Simulation summary

Within r2SCAN on r2SCAN+rVV10 geometries, an N atom (in a molecule with no bond to the surface; bonded to C and N; accepting an H bond from O) of intact adsorbed 1,2,4-triazole on amorphous SiO2 with 4.1 OH per nm² (coverage 0.69 per nm²) (remark: one small patch, and a learned potential made the glass; the surface is metastable, as it has a lower form) is found to have a net Bader charge of the nitrogen atom in the ground state of -0.75 e, a q_Bader(N) with the core hole (hole charge included) of -0.74 e and a number of electrons gained by the adsorbate on core-hole formation from Bader analysis, which overestimates the charge transfer of 0.11. Within r2SCAN with semicore states, an In atom (bonded to 5 O at 2.09 to 2.21 Å) in amorphous indium-zinc oxide (2:1 In:Zn) (quenched structure 2, no defects) (remark: such values missed their lab check, which had only other elements; a learned potential made the glass) is found to have a ¹¹⁵In C_Q of 350 MHz.